Calculated properties

According to TASK on r²SCAN+rVV10 geometries, Cl_S-doped HfS<sub>2</sub> (P-3m1) at 5.56% site fraction, 1.7×10²¹ Cl/cm³ (bulk layered structure, periodically repeated neutral impurities, r2SCAN+rVV10 lattice of the pure host, spin-orbit coupling not included) (remark: the same calculation in HSE06 missed its lab check) has an electron optical mass of 0.786 m0 and a Drude plasma frequency of 1.70 eV.